First-principles data

At the DFT-PBEsol level, In2Sb2Se3Te3 in Imm2 (remark: doubtful: it relaxed to a cell whose proportions differ from the given one's by over 8%) shows a density of states within about 0.2 eV of the Fermi level of 0.538 states/eV per atom.
According to vdW-DF-cx, monoclinic Co3Ag2Cu in #12 has a density of states within about 0.2 eV of the Fermi level of 0.905 states/eV per atom, a spin polarisation near the Fermi level of -64.46 % and a largest spin moment on one atom of 1.662 μB.
At the WC level, orthorhombic TiPt3Al5 in #44 (uniaxial strain ∥ [100]: +1%) shows a density of states within about 0.2 eV of the Fermi level of 0.590 states/eV per atom.
According to DFT (r2SCAN), Rh5NiCu4 in P3m1 (on the lattice of Co5NiCu4) has a density of states within about 0.2 eV of the Fermi level of 1.000 states/eV per atom.
According to r2SCAN-L, tetragonal Sc5Ag4Cd in #123 (same cell size and shape as Sc5Ag4In) has a density of states within about 0.2 eV of the Fermi level of 0.860 states/eV per atom.
At the DFT-PBEsol level, tetragonal BaCu2GaS4 in #121 shows a density of states within about 0.2 eV of the Fermi level of 0.450 states/eV per atom.
According to HISS, trigonal Co2Pt7 in #162 (same cell size and shape as Rh2Pt7) has a density of states within about 0.2 eV of the Fermi level of 0.392 states/eV per atom, a spin polarisation near the Fermi level of -38.10 % and a largest spin moment on one atom of 2.522 μB.
At the r2SCAN-L level, cubic Cs2RbRhO6 in #225 (under biaxial strain of -1% in the (001) plane) (remark: doubtful: the average over energy may be far from the value at the Fermi level itself, and can even change the other way) shows a density of states within about 0.2 eV of the Fermi level of 1.379 states/eV per atom.
According to hybrid DFT (HSE06), cubic Ti6NiAl in #200 (under biaxial strain of +0.5% in the (001) plane) has a density of states within about 0.2 eV of the Fermi level of 0.766 states/eV per atom, an energy relative to the unstrained cell of 0.524 meV/atom and a mean in-plane stress, positive in tension of 1.076 GPa.
At the HISS level, Al3Ga in Pm-3m (remark: doubtful) shows a density of states within about 0.2 eV of the Fermi level of 0.322 states/eV per atom.
According to DFT-PBEsol, rhombohedral ordered In0.6Al0.4P in #166 has a density of states within about 0.2 eV of the Fermi level of 0.454 states/eV per atom.
At the SOGGA11 level, trigonal Co3Pt2 in #164 (under biaxial strain of +1.5% in the (0001) plane) shows a density of states within about 0.2 eV of the Fermi level of 1.149 states/eV per atom, a spin polarisation near the Fermi level of -40.74 %, a largest spin moment on one atom of 1.877 μB, an energy relative to the unstrained cell of 7.776 meV/atom and a mean in-plane stress, positive in tension of 6.112 GPa.
According to hybrid DFT (HSE06), rhombohedral CoCu3Al3 in #160 has a density of states within about 0.2 eV of the Fermi level of 0.249 states/eV per atom, a spin polarisation near the Fermi level of -20.93 % and a largest spin moment on one atom of 1.779 μB.
According to WC, tetragonal TiNiZn5 in #123 (under biaxial strain of +1.6% in the (001) plane) has a density of states within about 0.2 eV of the Fermi level of 0.424 states/eV per atom.
At the DFT-PBEsol level, Hf3GeO in Cmcm shows a density of states within about 0.2 eV of the Fermi level of 0.313 states/eV per atom.
At the hybrid DFT (HSE06) level, tetragonal Mg5Zr3 in #139 (-4.5% (001) biaxial strain, out-of-plane dimension fixed) shows a density of states within about 0.2 eV of the Fermi level of 0.731 states/eV per atom, an energy relative to the unstrained cell of 42.67 meV/atom and a mean in-plane stress, positive in tension of -7.532 GPa.
At the r2SCAN-L level, CoPdAs in P4/nmm shows a density of states within about 0.2 eV of the Fermi level of 0.215 states/eV per atom.
According to MS1, cubic V6CrGe in #200 (uniaxial strain ∥ [001]: -1.2%) has a density of states within about 0.2 eV of the Fermi level of 0.794 states/eV per atom.
According to DFT-PBEsol, Mo6SnPb in P4/mmm has a density of states within about 0.2 eV of the Fermi level of 1.079 states/eV per atom, an elastic constant C11 of 331.5 GPa, an elastic constant C12 of 130.3 GPa, an elastic constant C13 of 202.2 GPa, an elastic constant C33 of 265.2 GPa and an elastic constant C44 of 104.7 GPa.
According to rSCAN, tetragonal Al5N3As2 in #139 has a density of states within about 0.2 eV of the Fermi level of 0.120 states/eV per atom.
According to rVV10, rhombohedral CoIrGeSi3 in #160 has a density of states within about 0.2 eV of the Fermi level of 0.341 states/eV per atom.
According to DFT-PBEsol, tetragonal LaZn2GeSb in #129 has a density of states within about 0.2 eV of the Fermi level of 0.390 states/eV per atom.
According to DFT-PBEsol, tetragonal PtAuNiGa in #129 has a density of states within about 0.2 eV of the Fermi level of 0.456 states/eV per atom.
According to DFT-PBEsol, TiRu2Si in Fm-3m (+1% uniaxial strain along [110]) has a density of states within about 0.2 eV of the Fermi level of 0.035 states/eV per atom, an energy relative to the unstrained cell of 1.312 meV/atom and a uniaxial stress, positive in tension of 3.427 GPa.
According to vdW-DF3-opt1, orthorhombic TiNb3P4 in #25 has a density of states within about 0.2 eV of the Fermi level of 0.527 states/eV per atom.
At the PBEsol+SOC level, RhNi3 in Pmmn shows a density of states within about 0.2 eV of the Fermi level of 1.437 states/eV per atom, a largest spin moment on one atom of 0.796 μB and a largest orbital moment on one atom, in size of 0.050 μB.
At the WC level, tetragonal TiMnSb in #129 shows a density of states within about 0.2 eV of the Fermi level of 0.538 states/eV per atom.
According to DFT-PBEsol, CsCl-type InLa (same cell size and shape as MgLa) has a density of states within about 0.2 eV of the Fermi level of 0.574 states/eV per atom, a mean Fermi velocity of 3.318 10⁵ m/s, a shear modulus (Hill average) of 20.71 GPa, a Young's modulus (Hill average) of 54.86 GPa, an elastic constant C11 of 62.30 GPa and an elastic constant C12 of 47.18 GPa.
According to DFT (LDA), cubic Ag7Ge in #225 (under biaxial strain of +1% in the (001) plane) has a density of states within about 0.2 eV of the Fermi level of 0.289 states/eV per atom.
According to DFT-PBEsol, AgNiS2 in P63/mmc (remark: doubtful) has a density of states within about 0.2 eV of the Fermi level of 0.607 states/eV per atom.
According to hybrid DFT (HSE06), cubic CaCd in #227 has a density of states within about 0.2 eV of the Fermi level of 0.139 states/eV per atom.
According to HISS, UCo2P2 in P4/nmm has a density of states within about 0.2 eV of the Fermi level of 0.210 states/eV per atom, a spin polarisation near the Fermi level of 13.99 % and a largest spin moment on one atom of 1.855 μB.